We ran rVV10 on Bi2CN17 in P1, #1 (far pair) and found that its net magnetic moment of the simulation cell (spin only) is 2 Bohr magnetons, its largest atomic spin magnetic moment is 0.219 Bohr magnetons and its pair association energy (negative favors association) is -0.017 eV.

We ran SCAN on a neutral Rb monovacancy (VRb) in ferroelectric RbH2PO4 (32-atom cell) and found that its net magnetic moment of the simulation cell (spin only) is 1 Bohr magnetons and its largest atomic spin magnetic moment is 0.221 Bohr magnetons.

When I replacing Se (ISe) in GeSe2 in I-42d, #122 (1 in 32) is calculated with DFT-PBEsol (remark: doubtful), the net magnetic moment of the simulation cell (spin only) is 0.495 Bohr magnetons and the largest atomic spin magnetic moment is 0.047 Bohr magnetons.

We ran DFT-PBEsol on Cl replacing S (ClS) in BaCoSO in P21/m, #11 (1 in 8) (remark: doubtful) and found that its net magnetic moment of the simulation cell (spin only) is 0.057 Bohr magnetons and its largest atomic spin magnetic moment is 1.714 Bohr magnetons.

We ran DFT-PBEsol on Ru replacing Fe (RuFe) (site 2 of 3) in Li4NbFe3O12 in P2, #3 (1 in 6) (remark: not the ground state; doubtful) and found that its net magnetic moment of the simulation cell (spin only) is 12 Bohr magnetons and its largest atomic spin magnetic moment is 2.111 Bohr magnetons.

When Na substituting for La (site 1 of 2) in La2W2O9 in P-1 (1 in 4) is calculated with DFT-PBEsol, the net magnetic moment of the simulation cell (spin only) is 0.000 Bohr magnetons and the largest atomic spin magnetic moment is 0.400 Bohr magnetons.

When a neutral Zn vacancy (site 1 of 3) in MgZn6O7 in Imm2 (28-atom cell) is calculated with SCAN+rVV10, the net magnetic moment of the simulation cell (spin only) is 1.998 Bohr magnetons and the largest atomic spin magnetic moment is 0.374 Bohr magnetons.

We ran PBEsol+U on Te replacing I (TeI) (site 4 of 4) in CsFeI4 in P21/c, #14 (1 in 16) (remark: not the ground state) and found that its net magnetic moment of the simulation cell (spin only) is 19 Bohr magnetons and its largest atomic spin magnetic moment is 3.857 Bohr magnetons.